First-principles data

crystal & symmetry & case & method & remark & result \\
\hline
(2×1) Si(100) with H on every dimer atom, one each & - & etch step (*Si)2SiF2 + HF(g) → (*Si)SiF3 + *SiH (HF breaking the Si-Si back bond; once the site has reacted with 1 HF), A = 1.18 nm² per surface cell & r2SCAN+rVV10 & not checked against measurements & adsorption energy before reaction (negative if bound) -0.30 eV; reaction energy (from the separated reactants to the product) -1.29 eV \\
amorphous H$_{12}$Si$_{108}$ (a-Si:H, 10 at.% H) & - & reaction Si-H + HF → Si-F + H2 of one molecule with one Si-H bond, at one 1.49 Å bond picked for a low transition state, with the attacked Si bonded to H at 1.49, H at 1.49, Si at 2.30 and Si at 2.30 Å, and the leaving H to Si at 1.49 Å, the 2nd of 2 such & transition-state theory on r2SCAN+rVV10 & not checked against measurements; a learned potential made the glass; other bonds change too; may be several orders of magnitude too high; the highest of 2 saddles; no tunnelling or back reaction & log10 of the rate constant in s⁻¹ (once the molecule is beside the bond, 25 °C) -11.8 \\
organosilicate glass (SiCOH) with 25% of its bridges as Si-CH$_{2}$-Si (Si$_{32}$C$_{16}$O$_{48}$H$_{32}$ model) & - & reaction Si-O + HF → Si-F + H-O of one molecule with one Si-O bond, one representative site, d(Si–O) = 1.63 Å, ∠Si–O–Si = 144°, attacked Si bound to 4 O, leaving O to 2 Si & transition-state theory on r2SCAN+rVV10 & not checked against measurements; the glass is a bond-switching model; the highest of 2 saddles; rough, as the saddle's unstable mode wasn't resolved; no tunnelling or back reaction & log10 of the prefactor in s⁻¹ (including the zero-point term, 900 °C) 11.3 \\
the reaction Ti(N(CH3)2)3(Cp)* → Ti(CH3NCH2)(N(CH3)2)2(Cp)* + H* on Si-terminated C54-TiSi2(111) & - & - & optB88-vdW//rev-vdW-DF2 & the same calculation in rev-vdW-DF2 missed its lab check; the barrier may be too low, as DFT didn't follow the whole path & activation barrier from the adsorbed reactant 1.13 eV; energy of the transition state relative to the gas-phase reactant -0.25 eV \\
RuO2 adsorbed on Ru(0001) precovered with 5.9 I per nm² & - & 1.02 nm² cell & rev-vdW-DF2 & - & net Bader charge on the adsorbate -0.81 e; work function change on adsorption 0.18 eV; highest harmonic wavenumber of the adsorbate 606 cm-1 \\
amorphous SiO2 with 4.1 OH per nm² & - & reaction O-SiH(NMe2)2* + H2O → O-SiH(NMe2)(OH)* + HNMe2 (co-reactant's ligand exchange; following O-H* + SiH(NMe2)3 → O-SiH(NMe2)2* + HNMe2; the grafted Si is bonded to one O of the surface), 1.45 nm² cell & transition-state theory on ωB97M-V//r2SCAN+rVV10 with a CCSD(T) cluster correction & r2SCAN+rVV10 missed its lab check on barriers; a higher saddle may lie on the way; one patch of a glass that a learned potential made & log10 of the rate constant of crossing the barrier in s⁻¹ (from the adsorbed state, 300 °C) 9.3; log10 of the rate constant of crossing the barrier in s⁻¹ (from the adsorbed state, 400 °C) 9.9 \\
ring fragment cyclo[CH(SiCl$_{3}$)CHCHCHCH] adsorbed on the Si-terminated NiSi$_{2}$(111) facet & - & - & detailed balance with unit sticking on rev-vdW-DF2 & this method missed its lab check on binding energies & log10 of the desorption rate constant in s⁻¹ (200 °C) 3.9; log10 of the desorption rate constant in s⁻¹ (300 °C) 6.6; log10 of the desorption rate constant in s⁻¹ (400 °C) 8.4 \\
HfO2 & Pca21 & Si on Hf's site next to interstitial H, charge +1, C1 symmetry, local vibrational mode: the 2nd highest of 2, a bend or wag of H across its bond to O & HSE06 at r2SCAN's lattice & - & harmonic wavenumber 1215 cm-1 \\
the gas-phase reaction C6H5NH2 + SiH(OSiH3)3 → H2 + Si(OSiH3)3(NHC6H5) & - & second reactant: a molecular model of a hydride; surface modeled: silica & ωB97X-D3(BJ) & - & activation entropy at 298 K and 1 bar (from separated reactants, singlet path) -215.6 J/(mol K); zero-point contribution to the activation enthalpy (from separated reactants, singlet path) -4.2 kJ/mol \\
gas-phase reaction Hf(CH2Ph)(NMe2)3 → Hf(NMe2)3 + CH2Ph & - & - & ωB97M(2)//PBE0-D3(BJ) & not checked against measurements & bond dissociation enthalpy at 298 K 310.2 kJ/mol \\
w-Al$_{0.67}$Sc$_{0.33}$N:Y with Y at 8.33% of cation sites & - & (0001) film, biaxial strain ε = -3%, one Al$_{28}$Sc$_{16}$Y$_{4}$N$_{48}$ quasirandom cell, no domain walls & r2SCAN & not checked against measurements & piezoelectric constant e33 1.66 C/m²; piezoelectric constant e31 -0.69 C/m²; piezoelectric constant e15 -0.52 C/m²; piezoelectric constant e31,f of a clamped film -1.51 C/m² \\
an isolated pair of neutral H and Os atoms & - & lowest electronic state found, head-on collision, by centre-of-mass energy & scalar-relativistic CCSD(T) & not checked against measurements & distance of closest approach (at 300 eV) 0.3718 Å; distance of closest approach (at 1000 eV) 0.2237 Å \\
Ni-terminated δ-Ni2Si(100) with a flat, clean surface & - & terminated with the top layer 0.19 Å above the next ((Si)) layer, (1×1) surface cell & r2SCAN & - & relaxation of the top interlayer spacing (negative if it contracts) -78.7 % \\
CoCl$_{2}$(10-14) slab & - & reaction Co(CH3CN)* + 2 Cl* → Co vacancy + CoCl2(CH3CN)(g) at a top Co atom (originally bonded to 5 Cl), A = 1.49 nm² per surface cell & ωB97M-V//r2SCAN+rVV10 & not checked against measurements & desorption energy of the etch product 3.06 eV \\
thermally activated (plasma-free) ALD of IrAl on IrAl(110) exposing both Al and Ir, exposures in the order IrF$_{6}$, AlI$_{3}$, H$_{2}$ & - & doses: 10 Pa for 2 s then 100 Pa for 10 s then 100 Pa for 10 s, with 5 s purges & a mean-field microkinetic model on RPBE//rev-vdW-DF2 (worse than guessing on published processes) & this model missed its lab check; saturation is unsure, as dense layers rebuild the surface; a dose's limit may be the assumed depth at some temperatures & lowest temperature of the ALD window (scanned from 50 to 400 °C) 275 °C; highest temperature of the ALD window (scanned from 50 to 400 °C) 400 °C \\
amorphous InGaZnO4 of low density (4.75 g/cm³) & - & O atom (neighbours Zn at 1.86 Å (which has 3 O), Zn at 1.95 Å (4 O), In at 2.05 Å (5 O); 2.68 Å from the defect) at interstitial H (charge 0; as H on metal; nearest metals Zn at 1.6 Å, In at 2.1 Å, Zn at 3.2 Å, In at 3.5 Å and Ga at 3.6 Å) & HSE06 on r2SCAN geometries & a learned potential made the glass; the structure isn't a minimum in HSE06; this form is never the stable one in HSE06 & net s spin on the atom (in its PAW sphere) 0.003 electrons; net p spin on the atom (in its PAW sphere) 0.120 electrons \\
face-centered cubic rhodium & - & substitutional Ti impurity & RPBE & the same calculation in PBEsol missed its lab check & relaxation volume 1.2 Å³; slope of the formation energy with tensile biaxial strain in the (111) plane -26 meV/%; slope of the formation energy with tensile strain under uniaxial stress along [100] -7 meV/% \\
sapphire (alumina) & - & aluminum vacancies, direction-averaged, q = -3, n$_{def}$ = 1e20 cm⁻³, carrier-phonon scattering not included & r2SCAN + T-matrix and Boltzmann transport & this method missed its lab check on dopants that give free carriers; the defect's scattering is probably a little low; the change in the bonds probably reaches beyond the atoms calculated; a lower structure may have been missed; this charge state may not be the stable one & lattice thermal conductivity at 300 K (free paths limited by boundaries to 20 nm) 10.4 W/(m K); lattice thermal conductivity at 300 K (free paths limited by boundaries to 100 nm) 16.5 W/(m K); lattice thermal conductivity at 300 K (free paths limited by boundaries to 1000 nm) 24.5 W/(m K) \\
bare Mo(110) & - & reaction [C6H17N2Si]* + Mo(cht)(CO)3 → [C6H17N2Si]Mo(cht)(CO)2* + CO (Mo(cht)(CO)3 = tricarbonyl(cycloheptatriene)molybdenum) at a full inhibitor layer of bis(dimethylamino)dimethylsilane (bound by SiMe2(NMe2)2 → SiC6H17N2* + ½ H2; 2.0 per nm²), 1.54 nm² cell & r2SCAN+rVV10 & an unconfirmed saddle & Bader charge of the reacting N atom at the transition state -1.43 e; Bader charge of the reacting Mo atom at the transition state 1.41 e; Bader charge of the reacting C atom at the transition state 1.02 e \\
Ir_2 on one layer of hexagonal BN (h-BN) & - & energetically preferred 3D or upright adsorption geometry & r2SCAN+rVV10 & - & shortest Ir-Ir distance within the cluster 2.23 Å; shortest distance to a surface N atom 2.20 Å; net Bader charge on the cluster 0.00 e; net Hirshfeld spin moment on the cluster 3.8 μB; adhesion energy against the free cluster frozen in this shape (positive if bound) 1.25 eV \\
diamond-cubic germanium & - & substitutional Rh impurity, [defect] = 1×10²⁰ cm⁻³, q = -1, ignoring scattering from mobile carriers & r2SCAN + T-matrix and Boltzmann transport & this method missed its lab check on dopants that give free carriers; rough, as its electronic state depends on the k-points & lattice thermal conductivity at 200 K 29.0 W/(m K); lattice thermal conductivity at 400 K 19.1 W/(m K); lattice thermal conductivity at 600 K 14.4 W/(m K) \\
one Bi atom on free-standing monolayer h-BN with a single N vacancy & - & where it lands from below & r2SCAN+rVV10 & - & Bader charge of Bi 0.08 e; Hirshfeld moment of Bi 0.00 μB; net spin moment 0 μB; shortest Bi-B distance 2.31 Å \\
[001]-axis Σ29(520) STGB in fcc-Al & - & - & RPBE & not checked against measurements & work of separation 1.36 J/m² \\
cubic diamond (carbon) & - & substitutional Ni impurity, lowest-energy structure taken separately for each charge & HSE06 & - & change in formation energy at a hydrostatic volume change of -1.5% (charge +1, Fermi level at the valence band top) 338 meV; change in formation energy at a hydrostatic volume change of +1.5% (charge +1, Fermi level at the valence band top) -330 meV; change in formation energy at -2% biaxial strain in the (001) plane in the most favourable orientation (charge +1, Fermi level at the valence band top) 775 meV; change in formation energy at +2% biaxial strain in the (001) plane in the most favourable orientation (charge +1, Fermi level at the valence band top) -649 meV; change in formation energy at -1% strain under uniaxial stress along [110] in the most favourable orientation (charge +1, Fermi level at the valence band top) 194 meV; change in formation energy at +1% strain under uniaxial stress along [110] in the most favourable orientation (charge +1, Fermi level at the valence band top) -240 meV \\